Calculated properties

With r2SCAN, we obtain for tetragonal spinel CuMn2O4 (110) (top layer Cu, then 2 O and, on the other side, top layer 2 O, then 2 Mn) a mean specific surface energy of 0.62 J/m2 and a mean tensile surface stress τ (in-plane average) of 1.7 N/m.
Calculations on interstitial Mo in monoclinic HfO2 (space group P21/c) with r²SCAN with HSE06 band edges (remark: further charges may be stable) yield a number of unpaired electrons in the +6 charge state of 0.00, a number of unpaired electrons in the +5 charge state of 1, a number of unpaired electrons in the +3 charge state of 1, a number of unpaired electrons in the +2 charge state of 2, a number of unpaired electrons in the +1 charge state of 1 and a number of unpaired electrons in the 0 charge state of 0.00.
With r2SCAN, we obtain for NZP-type BaZr4(PO4)6 (10-14) (top layer O, then Zr2O2) an energy of filled surface states above the top of the valence band of 0.96 eV, a surface LUMO depth below the bulk conduction band minimum of 0.66 eV and a tensile surface stress τ averaged over in-plane directions of 0.4 N/m.
Calculations on N on Al's site in GaAl2N3 (space group Cm) (site 2a at 0.67 0 0.33) with HSE06 (remark: further charges may be stable) yield an ε(+2/+1) − Ev of 1.07 eV, an Ec − ε(+2/+1) of 3.61 eV, an ε(+1/0) − Ev of 2.20 eV, a donor ionization energy (+1/0) of 2.49 eV, an acceptor ionization energy (0/−1) of 2.71 eV and an Ec − ε(0/−1) of 1.98 eV.
With HSE06, we obtain for a nearest-neighbor Ca_La–F_O pair in rhombohedral LaAlO3 (space group R-3c, No. 167) a net magnetic moment of the defect with charge +1 of 1 μ_B and a net magnetic moment of the defect with charge 0 of 0 μ_B.
Calculations on a Tb-on-Cu antisite in CuTb3SiSe7 (space group P63) with HSE06 (remark: 4f levels left out) yield an ε(+2/+1) − Ev of 2.05 eV and an Ec − ε(+2/+1) of 0.31 eV.
Calculations on CuZnCr4Se8 (110) (space group F-43m, No. 216) (top layer half a layer of Se, then half a layer of Cr, half a layer of Se and CuZnCr2Se4) with r2SCAN yield a sphere-integrated magnetic moment of the topmost chromium atoms of 2.80 μ_B.
Calculations on neutral V_Cr in Cr5Ge3 (space group I4/mcm, No. 140) (Cr-rich growth, Wyckoff site 4b at x = 0, y = 0.5, z = 0.25) with r2SCAN yield a formation energy of the unrelaxed defect of 0.74 eV and a ΔM_tot of 3.6 μ_B.
Calculations on the (100) surface of ScPd2In4 (space group P4/mmm) (ending in half a plane of PdIn2 over ScPdIn2) with r2SCAN yield a surface formation energy of 1.04 J/m2.
With r2SCAN, we obtain for the (100) surface of CeY3S6 (space group P21/m) (ending in Ce over S) an out-of-plane displacement of outer cerium atoms (positive away from the slab centre) of -0.39 Å.
With r2SCAN, we obtain for chalcopyrite CuGaS2 (101) (top layer Cu, then S and Cu and, on the other side, top layer S, then Ga, S and Ga) a mean specific surface energy of 0.59 J/m2 and a mean tensile surface stress τ (in-plane average) of -0.1 N/m.
With r²SCAN+rVV10 with HSE06 band edges, we obtain for Al_Sn in AgCuZnSnTe4 (space group I-4, No. 82) (growth conditions giving the lowest defect formation energy) a defect formation energy at the valence band maximum (q = 0) of 0.29 eV and a defect formation energy at the valence band maximum (q = -1) of 0.35 eV.
Calculations on V_Ge in clinopyroxene CaZnGe2O6 with r²SCAN with HSE06 band edges yield an ε(+2/+1) − Ev of 0.81 eV, an Ec − ε(+2/+1) of 3.69 eV, an ε(+1/0) − Ev of 1.19 eV, a donor ionization energy (+1/0) of 3.32 eV, an acceptor ionization energy (0/−1) of 2.29 eV and an Ec − ε(0/−1) of 2.22 eV.
With r²SCAN+rVV10, we obtain for CsGdS2 (10-11) (space group R-3m, No. 166) (top layer half a layer of Cs, then S, from the bulk band edges) a CBM depth below vacuum of 1.81 eV.
Calculations on the Mo–V antisite pair in V5Mo4Mn (space group P4/mmm, No. 123) (charge: 0) with r2SCAN yield an energy cost of swapping two nearby atoms of 0.14 eV.
With r2SCAN, we obtain for GdAu2Si2 (001) (space group I4/mmm, No. 139) (top layer half a layer of Gd, then Si) a surface formation energy of 1.52 J/m2.